Computed values

Ca$_{6}$N$_{2}$Te$_{3}$ (I4/mmm, no. 139)
functional: r2SCAN+rVV10
electron mass m* in the basal (ab) plane: 0.71 mₑ
effective mass of electrons along the crystallographic c axis: 0.86 mₑ

Sr3LaB24 (Cmmm)
functional: r2SCAN meta-GGA
B–B nearest-neighbor distance: 1.69 Å
shortest Sr–B bond length: 3.06 Å
shortest La–B bond length: 3.07 Å

BiCdO$_{2}$I (P2$_{1}$/m, no. 11)
functional: r2SCAN+rVV10
average electron effective mass: 0.55 mₑ

MgPtIn (P-62m)
functional: r2SCAN meta-GGA
ρ × λ (worst axis): 17.1 ×10⁻¹⁶ Ω m²